Calculated properties

Within r2SCAN+D4, the (10-10) face of InAg2Ca in P63/mmc (12.3 Å thin film) is found to have a density of states N(E) averaged over approximately EF ± 0.2 eV of 0.441 states/eV per atom. RhCaSiN in P4/nmm was studied in r2SCAN+D3(BJ), where its V/N equals 15.4 Å³/atom. Li2Ba2SbBi in P-6m2 was studied in PBEsol, where its E_form equals -0.92 eV/atom. Within HSE06, the (110) face of Cu3Pt2 in P42/m (8.2 Å thin film) (remark: doubtful: it includes the strain energy of another functional's geometry) is found to have a surface energy per unit area of 1.84 J/m2. Sn7HfB4N4 in Cm was studied in PBEsol, where its E_form equals 0.16 eV/atom. Within HSE06, a neutral As vacancy in Ni2AgAsO6 in R3 (40-atom supercell, elemental reference states) (remark: doubtful) is found to have a formation enthalpy of 9.75 eV. AlBiS2 in P2/c was studied in rev-vdW-DF2, where its density of states N(E) averaged over approximately EF ± 0.2 eV equals 0.102 states/eV per atom. Within r2SCAN, the (110) face of AlAuCaSr in Amm2 (7.8 Å thin film) is found to have an average distance from each atom to its closest neighbor of 2.886 angstrom, a distance between the top and bottom atomic planes of the slab of 6.537 angstrom and a separation of the closest pair of atoms of 2.521 angstrom. The (010) face of Mg3S2Se in Cc (18.3 Å thin film) was studied in HSE06, where its average distance from each atom to its closest neighbor equals 2.446 angstrom, its distance between the top and bottom atomic planes of the slab equals 16.61 angstrom and its separation of the closest pair of atoms equals 2.356 angstrom. Within r2SCAN, the (110) face of GaV2Ti2S8 in Imm2 (4.8 Å thin film) is found to have a surface energy per unit area of 0.36 J/m2. Within HSE06, the (10-11) surface of Fe3Ga2 in R-3m (13.5 Å film) (remark: doubtful: it includes the strain energy of another functional's geometry) is found to have a surface energy per unit area of 1.25 J/m2. Within SevenNet-0 (machine-learned potential), the (110) surface of TiVO4 in C2221 (13.8 Å film) is found to have a surface energy per unit area of 0.63 J/m2. SnSSe in C2/c was studied in r2SCAN+D3(BJ) (remark: doubtful), where its CBM effective mass equals 0.38 m_e. The (100) face of SnNb2Hf in P21/m (8.5 Å thin film) was studied in r2SCAN+SOC, where its density of states N(E) averaged over approximately EF ± 0.2 eV equals 0.845 states/eV per atom. A neutral N interstitial in Al3GaIn3N7 in Cm (42-atom supercell, elemental reference states) was studied in HSE06, where its formation enthalpy equals 3.83 eV. Substitutional Lu on the La site in Sn2LaLi in Cmcm (25% Lu substitution) was studied in r2SCAN+SOC (remark: doubtful: the cells may differ in a second way, such as a distortion that only some of them made, so their differences needn't come from the stated change), where its density of states N(E) averaged over approximately EF ± 0.4 eV equals 0.260 states/eV per atom.